DFT results

| compound | symmetry | system | theory | remark | result |
|---|---|---|---|---|---|
| ScBiO2Se | I4mm | - | PBE | - | reciprocal of the direction-averaged inverse hole effective mass 0.464 m₀ |
| monoclinic Si2GeN4 | P2_1/m | uniaxially strained by +1% along [010] | PBE+D3(BJ) | - | reciprocal of the direction-averaged inverse hole effective mass 1.103 m₀ |
| rhombohedral ordered Sc0.8In0.2N | R-3m | - | LDA | - | reciprocal of the direction-averaged inverse hole effective mass 0.388 m₀ |
| orthorhombic MgSO4 | Cmcm | uniaxially strained by -0.75% along [010] | SCAN | - | reciprocal of the direction-averaged inverse hole effective mass 2.093 m₀ |
| BaSrZr2O6 | Amm2 | +2.4% biaxial strain in the (100) plane, other dimensions held | PBE | - | reciprocal of the direction-averaged inverse hole effective mass 1.504 m₀; energy difference ΔE with respect to the unstrained lattice 15.68 meV/atom; mean biaxial stress (tension positive) 6.657 GPa |
| tetragonal B3P2As | I-4m2 | uniaxially strained by +1% along [100] | GFN1-xTB (tight binding) | - | reciprocal of the direction-averaged inverse hole effective mass 0.228 m₀; energy difference ΔE with respect to the unstrained lattice 1.228 meV/atom; uniaxial stress (tension positive) 3.157 GPa |
| Y6ScInN8 | C2/m | - | LDA | - | reciprocal of the direction-averaged inverse hole effective mass 0.510 m₀ |
| tetragonal Ba2SrHf3O9 | P4/mmm | - | revPBE | doubtful | reciprocal of the direction-averaged inverse hole effective mass 1.289 m₀ |